Calculated properties

With LDA, we obtain for OsRh$_3$B$_8$ [Amm2, No. 38] (-2.4% isotropic strain within the (001) plane) a longest Os–neighbour distance in the first coordination sphere of 2.237 angstrom and a strain along the (001) plane normal of 1.236 %. With PBE, we obtain for OsFe$_3$B$_4$ [Pm, No. 6] (+1% isotropic strain within the (001) plane) a longest Os–neighbour distance in the first coordination sphere of 2.269 angstrom and a strain along the (001) plane normal of -1.120 %.